{"compound": "reaction Ta((CH3)3CN)(HN(CH3)2)(N(CH3)2)2(NH)* → Ta((CH3)3CN)(N(CH3)2)2(NH)* + HN(CH3)2* on N-terminated ε-TaN(10-11)", "method": "r2SCAN+rVV10//rev-vdW-DF2", "remark": "this method puts whole depositions too far uphill", "reaction energy at infinite separation of the adsorbed species [eV]": -1.75}
{"compound": "amorphous InGaZnO4 slab bearing 6.9 OH per square nanometer of surface", "system": "band of the O-H stretch of OH bonded to Ga (one mode per cell) at the reacting site before the step O-H* + O-SiMe2(NMe2)* → (O)2SiMe2* + HNMe2 (earlier: SiMe2(NMe2)2 binds at O-H and loses NMe2 as HNMe2), lateral cell size 1.2 nm²", "method": "PBEsol", "remark": "not checked against measurements; one small patch, and a learned potential made the glass", "IR intensity per cell with the field normal to the surface [km/mol]": 1.8}
{"compound": "cubic Sc2O3", "space_group": "Ia-3", "system": "Zr on Sc's site, on the Sc site with 6 O neighbours at a mean 2.12 Å, net spin 1 μB at charge 0 and 0 μB at charge -1", "method": "HSE06", "remark": "one charge is never the lowest (negative U); such barriers missed their lab check, and real ones can be far lower", "classical activation energy for electron capture at charge 0, from the CC diagram [eV]": 0.05, "Marcus barrier for electron capture in charge state 0 [eV]": 0.06}
{"compound": "α-cristobalite SiO2(101) surface with 4.9 single silanol groups per nm²", "system": "N atom (in C6H18N3Ta; bonded to 2 C and Ta; one of 3 alike) of the adsorbed product of the step O-Ta(NMe2)4* + H → O-Ta(NMe2)3* + HNMe2 (earlier: Ta(NMe2)5 binds at O-H and loses NMe2 as HNMe2), at a coverage of 0.61/nm²", "method": "r2SCAN ΔSCF on r2SCAN+rVV10 geometries", "remark": "its lab check passed, but had no case like this; the product may have lower forms", "N 1s binding energy (referenced to the vacuum level of the adsorbate-free surface, calibrated to one measured line) [eV]": 403.72}
{"compound": "hydroxylated α-Al2O3(0001), with 15.3 bridging OH per nm²", "system": "band of the Hf-O stretch of O bonded to C and Hf (mixed with the motion of the slab's own bonds; skeletal bend at Al bonded to six O; 2 modes per cell) at the reacting site after the step O-H* + Hf(OMe)4 → O-Hf(OMe)3* + MeOH, 1.4 nm² cell", "method": "r2SCAN+rVV10", "remark": "the product may have lower forms; less sure, as it couples to atoms that were held", "band composition (share of the assigned motion) [%]": 42}
{"compound": "the reaction Rh(EtCp)(chd)* → Rh(cyclo[CH2CHCHCHCHCH])(EtCp)* + H* on Rh(211)", "system": "chd: 1,3-cyclohexadiene", "method": "r2SCAN+rVV10//rev-vdW-DF2", "remark": "the same calculation in rev-vdW-DF2 missed its lab check; an adsorbate's ring lies on the surface, and has nearly left its metal; the slab's lower magnetic state isn't used; further bonds break past the saddle", "intrinsic activation energy of the surface step, from the adsorbed reactant [eV]": 0.56}
{"compound": "AcOH/Ru(10-10) (clean surface)", "system": "non-dissociative adsorption, θ = 1.09 nm⁻²", "method": "vdW-DF2", "remark": "the same calculation in r2SCAN+rVV10 missed its lab check", "adsorption energy (negative if bound) [eV]": -0.52}
{"compound": "wurtzite GaN", "system": "(Cd(Ga)–F(N)) defect complex, charge -1, atom: F with 2 Ga at 1.88 to 2.03 Å and 1 Cd at 2.24 Å, part of the defect", "method": "HSE06 ΔSCF on r2SCAN geometries", "remark": "such values missed their lab check, which had only other elements", "ΔE_B(F 1s) relative to F_N (q = +2) [eV]": -2.64}
{"compound": "(2×1) dimer reconstruction of silicon (100) bearing one chemisorbed hydrogen atom on each dimer atom", "system": "reaction Si-H* + Cu(hfac)(vtms) → Si-Cu(vtms)* + Hhfac (ligand exchange on a hydrogen-ended surface; vtms = vinyltrimethylsilane), periodic cell with a 1.18 nm² cross section", "method": "HSE06-D3(BJ)//r2SCAN+rVV10 with a ωB97M-V cluster correction", "remark": "not checked against measurements", "energy of adsorption of the unreacted species (exothermic taken as negative) [eV]": -0.82, "reaction energy with reactants and products at infinite separation [eV]": 0.56, "energy of the adsorbed products relative to the separated reactants, prior to desorption [eV]": 0.12, "volatile by-product desorption energy [eV]": 0.44}
{"compound": "TiN (titanium nitride)", "space_group": "Fm-3m", "system": "diffusion of interstitial Re", "method": "r2SCAN", "remark": "not checked against measurements", "E_m (3D) [eV]": 1.25, "highest saddle-point energy along the Re diffusion path relative to bulk Re [eV]": 12.36}
{"compound": "rutile GeO2", "space_group": "P42/mnm", "system": "Os on Ge's site, net spin 3 μB at charge +1 and 2 μB at charge 0", "method": "DD-r2SCAN + one-dimensional multiphonon theory with HSE06 coupling", "remark": "the spin is unsure; other routes probably dominate; such values missed their lab check badly, and real capture can be far faster", "direct NMP electron capture cross section, 300 K, charge state +1 [cm²]": 9.4e-24}
{"compound": "a-InGaZnO (In:Ga:Zn = 1:3:2)", "system": "O atom (bonded to 1 In and 3 Zn; 2.80 Å from the defect) at an O vacancy holding two H (charge 0; as two H on metals; the missing O was bonded to 1 Ga and 3 Zn; nearest metals Zn at 1.7 Å, Zn at 2.0 Å, Ga at 2.3 Å, Zn at 2.9 Å and Ga at 3.2 Å)", "method": "r2SCAN", "remark": "such values missed their lab check; a learned potential made the glass", "electric quadrupole coupling constant C_Q of the O-17 nucleus [MHz]": -3.08, "quadrupole asymmetry parameter η": 0.72}
{"compound": "otherwise clean Si0.5Ge0.5(001)-2×1 with its in-plane lattice constant fixed to that of Si (strain −2.0%)", "system": "reaction BCl* → B* + Cl* (decomposition of an adsorbed fragment; the group's Cl moves to a surface Si atom that is two bonds from its site) bridging the two atoms of one dimer (Si and Si), 2.36 nm² slab cell", "method": "r2SCAN+rVV10", "remark": "not checked against measurements; one random arrangement of the alloy", "reaction energy ΔE [eV]": 0.45}
{"compound": "reaction Al(CH3)* → Al* + CH3* on Al/Ni-terminated NiAl(110) precovered with 5.3 Al(CH3) per nm²", "system": "simulation cell of 0.94 nm² in the surface plane", "method": "harmonic transition-state theory on rev-vdW-DF2", "remark": "this method missed its lab check on clean surfaces' barriers", "log10(k_f/s⁻¹) at 200 °C": -6.2, "log10(k_f/s⁻¹) at 300 °C": -2.9, "log10(k_f/s⁻¹) at 400 °C": -0.7, "log10 of the reverse rate constant in s⁻¹ at 300 °C, per site at unit coverages": 8.9}
{"compound": "TiO2 (anatase, 16 f.u.) with Ti partially replaced by 1 Y and 1 Sb", "system": "lowest-energy configuration found, relaxed to zero stress, space group C2, parent anatase axes with a ≤ b, single domain at 0 K and constant strain", "method": "r2SCAN+rVV10 with PBEsol's Born charges and ε∞", "remark": "this method missed its lab check; the cell is polar, so this may be a frozen ferroelectric's response", "average total (electronic + ionic) dielectric constant": 44.6, "ε_s along a": 54.3, "static dielectric tensor component ε_bb": 54.3, "static k value in the c direction": 25.3}
{"compound": "clean Ni(111) single-crystal surface", "system": "ordered monolayer of the thiol C12H26S (R-SH → RS* + ½ H2, R = dodecyl), 4.81 × 10¹⁴ molecules/cm², 1 per cell", "method": "rev-vdW-DF2", "remark": "this kind of calculation missed its lab check; such changes were mostly too negative", "coating-induced work function change [eV]": -1.59}
{"compound": "indium zinc oxide (amorphous, 1 In per 1 Zn)", "system": "O atom (bonded to 2 In and 1 Zn; 3.28 Å from the defect) at an O vacancy (charge 0; the missing O was bonded to 2 In and 2 Zn; nearest metals Zn at 1.7 Å, In at 1.8 Å, In at 2.1 Å, Zn at 2.3 Å and Zn at 3.0 Å)", "method": "HSE06 on r2SCAN geometries", "remark": "such values missed their lab check; a learned potential made the glass", "electric quadrupole coupling constant C_Q of the O-17 nucleus [MHz]": 4.32}
{"compound": "zinc-blende BN", "system": "(S(N)–H(i)) defect complex, charge state 0", "method": "r2SCAN", "N Bader charge averaged over 3 atoms located 4.0 Å from the center of the defect [e]": -2.19, "Bader charge of one B atom 4.5 Å from the defect center [e]": 2.19}
{"compound": "monoclinic ZrO2", "space_group": "P21/c", "system": "(C(O)–C(O)) defect complex, charge -1, spin 1/2, on the O site with 4 Zr at a mean 2.21 Å and the O site with 3 Zr at a mean 2.09 Å, about C1 symmetry, nucleus: Zr with 6 O at 2.08 to 2.29 Å and 1 C at 2.38 Å, 3.72 Å from the atom with the most spin", "method": "r2SCAN on HSE06 geometries", "remark": "hardly checked against measurements for such a metal; this charge is never the stable one; the orbital term is left out, and may be large; the isotropic part lacks core polarization; in a test radical the isotropic part was over 25% off the all-electron value", "⁹¹Zr anisotropic hyperfine coupling constant b (A∥ = a + 2b) [MHz]": -4.78}
{"compound": "a-InGaZnO (In:Ga:Zn = 1:2:1)", "system": "O atom (bonded to 1 In, 1 Ga and 1 Zn; 3.35 Å from the defect) at interstitial H (charge -1; as a hydroxyl; nearest metals Ga at 2.4 Å, Zn at 2.6 Å, In at 3.0 Å, Ga at 3.1 Å and Ga at 3.5 Å)", "method": "LAK on r2SCAN geometries", "remark": "such values missed their lab check; a learned potential made the glass; it may ionize in a larger cell; metals trap two of the electrons, and in HSE06 such forms are almost never as stable as charge +1", "electric quadrupole coupling constant C_Q of the O-17 nucleus [MHz]": 3.39}
{"compound": "InP (indium phosphide)", "space_group": "F-43m", "system": "Li in an interstitial site at the intrinsic (111) stacking fault, charge state +1", "method": "PBEsol on rescaled r2SCAN geometries (VASP)", "remark": "not checked against measurements; uncertain by about 0.005 eV from the potential step across the fault", "minimum segregation energy over sites in the planar fault, for the side of the polar fault on which the defect has the lower energy, negative if bound to the fault [eV]": 0.157, "minimum segregation energy over sites near the planar fault, for the side of the polar fault on which the defect has the lower energy, negative if bound to the fault [eV]": -0.002}
{"compound": "an O vacancy near the interface of ZrO2/SiO2 on Si(001)", "system": "2.3 Å into the amorphous SiO2 from interface 3, the second interface of SiO2 with ZrO2, at a site bonded to 2 Si, Fermi level at the VBM of Si, against O2 molecules", "method": "HISS", "remark": "one site in one model; not converged with the cell's size; not checked against measurements", "formation energy (q = +1) [eV]": 6.78}
{"compound": "MgO (magnesium oxide)", "space_group": "Fm-3m", "system": "Zr(Mg), μ_tot(q = +1) = 1 μB, μ_tot(q = 0) = 2 μB", "method": "DD-r2SCAN", "remark": "such values missed their lab check", "vertical luminescence energy for conduction-band electron capture, initial defect charge +1 [eV]": 0.34, "vertical electron photoionization energy of the defect in charge state 0 [eV]": 2.95, "classical (Franck-Condon) emission energy for radiative hole capture at charge 0 [eV]": 5.67, "vertical absorption energy for exciting a valence band electron to the defect at charge +1 [eV]": 8.29}
{"compound": "cubic Y2O3", "space_group": "Ia-3", "system": "Ca on Y's site next to Ca on Y's site, charge -1, spin 1/2, on the Y site with 6 O at a mean 2.28 Å and the Y site with 6 O at a mean 2.28 Å, about C1 symmetry, nucleus: Ca with 6 O at 2.24 to 2.63 Å, part of the defect, 2.63 Å from the atom with the most spin", "method": "HSE06", "remark": "this charge is never the stable one", "C_Q(⁴³Ca) [MHz]": -2.30, "η": 0.70, "atomic spin population (Voronoi partitioning) [electrons]": 0.003, "atomic s spin population ρ_s (PAW sphere) [electrons]": -0.002, "p contribution to the site's PAW-sphere spin magnetisation [electrons]": 0.001}